Computed values

According to r2SCAN ΔSCF on HSE06 geometries, an O atom (bonded to 1 Si at 1.61 Å, 1 Zr at 2.07 Å and 1 Hf at 2.46 Å; 0.5 Å from the defect's centre; 0.1 Å into the orthorhombic Hf0.5Zr0.5O2 from the interface) at an O vacancy (charge +2; 0.3 Å into the orthorhombic Hf0.5Zr0.5O2 from the interface) in a stack of Hf₀.₅Zr₀.₅O₂ (orthorhombic, (100) orientation) on SiO₂ (amorphous) (remark: atoms' shifts narrowly missed their lab check; one small model of the interface; the alloy is an ordered stand-in; includes a wider rearrangement of the stack; atoms move off their sites; the defect has rebonded away from its first site; not converged with the cell's size) has a core-level O 1s binding-energy shift (relative to the mean line inside the orthorhombic Hf0.5Zr0.5O2 without the defect) of 1.64 eV.
According to PBEsol on HSE06 geometries, Fe on the Si site (Fe_Si) in 4H-silicon carbide (4H polytype, charge 0, spin 2, on the hexagonal site of Si, about Cs symmetry, nucleus: Fe with 4 C at 1.98 Å, part of the defect and with the most spin) (remark: transition-metal guests' couplings missed their lab check; the orbital term is left out, and may be large) has an isotropic hyperfine constant a of iron-57 of -7.59 MHz and an iron-57 axial hyperfine constant (A∥ − A_iso)/2 of -2.22 MHz.